DFT results

[PBE+D3] P-AuBr, two-dimensional crystal, 4L: electron affinity = 3.33 eV
[PBEsol] Pb3S2Se [P-3m1, trigonal], S-site Sb, 1 out of 8 (remark: doubtful): substitutional energy = 1.87 eV